[r²SCAN] La4TiN5 in I4: ε_2 at 3 eV excluding the intraband (Drude) term = 4.8, ε_2 at 5 eV excluding the intraband (Drude) term = 7.3